## Na2InSbI6 (R3)
PBEsol results
remark: doubtful
effective mass of electrons: 0.69 mₑ

## Sn2TaSb3O12 (P1)
PBEsol results
ΔE_f: -1.7 eV/atom